Calculated properties

Ti2GaSn [I-4m2] was studied in optPBE-vdW, where its E_f equals -0.34 eV per atom.

Mg2NiCu [Fm-3m] was studied in DFT-HSE06 (remark: doubtful: it includes the strain energy of another functional's geometry), where its E_f equals -0.12 eV per atom.

Within DFT-HSE06, Ti3WO8 [Immm] is found to have an E_f of -2.82 eV per atom.

Within vdW-DF2, Lu4Ir2AgAuC2 [I4/mmm] is found to have an E_f of -0.68 eV per atom.

Within r2SCAN+D3(BJ), Li2H6SO3 [Amm2] is found to have an E_f of -1.17 eV per atom.

Li4CuAsBrCl [Imm2] was studied in r2SCAN+D3(BJ), where its E_f equals -1.08 eV per atom.

Mg2SnS3 [P-3m1] was studied in DFT-PBEsol, where its E_f equals -1.09 eV per atom.

Within DFT-r2SCAN, Ti7NbC4 [R3m] is found to have an E_f of -0.76 eV per atom.

Within DFT (LDA), ZrSn2 [I4/mcm] (remark: doubtful: it includes the strain energy of another functional's geometry) is found to have an E_f of -0.30 eV per atom.

Within PET-MAD-S 1.6 (machine-learned potential), Sr4PbS5 [I4/mmm] is found to have an E_f of -2.15 eV per atom.

ZrAuAl [F-43m] was studied in OFR2, where its E_f equals -0.64 eV per atom.

Within rVV10, ReWS3Se [P3m1] is found to have an E_f of -0.54 eV per atom.

Rb2ThAu2S4 [C2/m] was studied in DFT-r2SCAN, where its E_f equals -1.28 eV per atom.

lithium orthoantimonate [P-43n] was studied in WC (remark: doubtful: it includes the strain energy of another functional's geometry), where its E_f equals -1.72 eV per atom.

Within BEEF-vdW, LuRuSn [P4/nmm] is found to have an E_f of -0.49 eV per atom.

VAu3 [P4/mmm] was studied in r2SCAN+rVV10 (remark: not the ground state; doubtful), where its E_f equals -0.01 eV per atom.

SrGa2Al4 [Cmmm] was studied in DFT-r2SCAN, where its E_f equals -0.24 eV per atom.

V2NiPd5 [I4/mmm] was studied in DFT (LDA) (remark: doubtful: it includes the strain energy of another functional's geometry), where its E_f equals -0.16 eV per atom.

IrPt3 [I4/mmm] was studied in DFT-PBEsol, where its E_f equals 0.07 eV per atom.

ordered LuW0.5Mo0.5 [P4mm] was studied in DFT (LDA), where its E_f equals 0.12 eV per atom.

Within DFT-HSE06, Ta3W3Li4 [Amm2] is found to have an E_f of 0.57 eV per atom.

Within DFT-r2SCAN, Hf2ReS3Te3 [P3m1] (remark: doubtful: it includes the strain energy of another functional's geometry) is found to have an E_f of -0.89 eV per atom.

Within MACE-MPA-0 (machine-learned potential), ScGa3Al2 [P-3m1] (remark: doubtful: it relaxed to a cell whose proportions differ from the given one's by over 8%) is found to have an E_f of -0.25 eV per atom.

Zr2SSe2Te [Pm] was studied in r2SCAN+D3(BJ), where its E_f equals -1.51 eV per atom.